[r2SCAN] rock-salt TaC (Fm-3m): intrinsic resistivity at 300 K = 20 μΩ·cm; vs lab value: resistivity = 30 μΩ cm (fcc, pyrolytic deposit)
[PBEsol] PdIn (Pm-3m): intrinsic resistivity at 300 K = 12 μΩ·cm
[r2SCAN] RuCuTi₂ (P4/mmm), constrained to the RuCuAl₂ lattice: intrinsic resistivity at 300 K = 39 μΩ·cm
[PBEsol] Ti2Ag (I4/mmm): intrinsic resistivity at 300 K = 24 μΩ·cm